Computed values

r2SCAN meta-GGA gives RbCdPO₄ [P2₁/m] a constant-volume specific heat (Cv, 298 K) of 0.437 J g⁻¹ K⁻¹. r2SCAN meta-GGA predicts that alpha-P₃N₅ [C2/c] has a constant-volume specific heat (Cv, 298 K) of 0.658 J g⁻¹ K⁻¹. r2SCAN meta-GGA gives Nd₂SiO₄Se [Pbcm] a constant-volume specific heat (Cv, 298 K) of 0.329 J g⁻¹ K⁻¹. r2SCAN meta-GGA predicts that AgBiZrS4 [Imma] has a constant-volume specific heat (Cv, 298 K) of 0.303 J g⁻¹ K⁻¹.